DFT-PBEsol run on Os₂Si₃ (No. 60), +3% (001) biaxial strain finished: distance from Os to its farthest first-shell neighbor = 3.147 Å, relative change in the (001) interplanar spacing = -1.971 %